Computed values

bare Ru(0001), (cyclopentadienyl)tris(dimethylamido)hafnium adsorbed on a full inhibitor layer of bis(dimethylamino)dimethylsilane (bound by SiMe2(NMe2)2 → SiC6H17N2* + ½ H2; 1.9 per nm²), 1.57 nm² cell, gas at 10 Pa
functional: transition-state theory on rev-vdW-DF2//r2SCAN+rVV10
remark: not checked against measurements; with estimated vibrations
log10 of the equilibrium fractional coverage by the intact molecule at 250 °C, ignoring reactions: -9.8